First-principles data

Formula; Case; Functional; Remark; Result
AlN(10-10) with 1 ML of OH on Al and 1 ML of H on N (1 ML = one per top-layer atom of that element); "C atom (bonded to 3 H and Al; one of 3 alike) of intact adsorbed AlMe3, adsorbate coverage of 1.08 per nm²"; r2SCAN+rVV10; the surface is metastable, as it has a lower form; "distance from C to its nearest bonded H neighbour 1.09 angstrom; max. C-H bond distance 1.10 angstrom; d_C-Al 1.99 angstrom; height relative to the topmost heavy atom of the surface before adsorption 1.8 angstrom"
bare Mo(110); "C atom (bonded to 3 H and C; C-C 1.51 Å) of intact adsorbed Ru(EtCp)2, coverage 0.89 per nm²"; r2SCAN+rVV10; partly dissociated, with a bond stretched by over 18%; "distance from C to its nearest bonded H neighbour 1.09 angstrom; max. C-H bond distance 1.11 angstrom; height relative to the topmost heavy atom of the surface before adsorption 3.2 angstrom"
bare (-111) surface of monoclinic ZrO2; "C atom (bonded to 2 H, N and C; one of 3 alike) of intact adsorbed Zr(NEtMe)4, adsorbate coverage of 0.75 per nm²"; r2SCAN+rVV10; -; "distance from C to its nearest bonded H neighbour 1.09 angstrom; max. C-H bond distance 1.11 angstrom; d_C-N 1.47 angstrom; C-C bond distance 1.52 angstrom; height relative to the topmost heavy atom of the surface before adsorption 2.0 angstrom"
amorphous InGaZnO4 with 6.9 OH per nm²; "C atom (in C4H13N2OTi; bonded to 3 H and N; one of 4 alike) of the adsorbed product of the step O-Ti(NMe2)3* + H2O → O-Ti(NMe2)2(OH)* + HNMe2 (earlier: Ti(NMe2)4 binds at O-H and loses NMe2 as HNMe2), coverage 0.86 per nm²"; r2SCAN+rVV10; "one small patch, and a learned potential made the glass; the surface is metastable, as it has a lower form; the product may have lower forms"; "distance from C to its nearest bonded H neighbour 1.09 angstrom; max. C-H bond distance 1.10 angstrom; d_C-N 1.45 angstrom; height relative to the topmost heavy atom of the surface before adsorption 3.5 angstrom"
bare Ir(111) slab; "C atom (bonded to 3 H and N; C-N 1.47 Å; one of 5 alike) of intact adsorbed Al(NMe2)3, adsorbate coverage of 0.98 per nm²"; r2SCAN+rVV10; -; "distance from C to its nearest bonded H neighbour 1.09 angstrom; max. C-H bond distance 1.10 angstrom; height relative to the topmost heavy atom of the surface before adsorption 2.9 angstrom"